DFT results

Task: estimate the hybrid DFT (HSE06) result for BaIn2 (P6/mmm).
Answer: DOS within ~0.2 eV of EF 0.483 states/eV per atom, Fermi-surface average of vF 5.027 10⁵ m/s, Voigt–Reuss–Hill shear modulus 21.31 GPa, aggregate Young's modulus Y (VRH) 52.08 GPa, C11 76.59 GPa and C12 23.37 GPa